First-principles data

Crystal, System, Functional, Remark, Stable charge across the gap of Si0.75Ge0.25 [e]
SiO2 on Si0.75Ge0.25(110) coherently strained to Si, "Si dangling bond (backed by three Si, a centre of the Pb family) with N in place of the Si near the interface, at a depth of 1.0 Å in the Si0.75Ge0.25 from interface 1", DFT-r2SCAN, one site in one model; shallow levels aren't counted, 0.00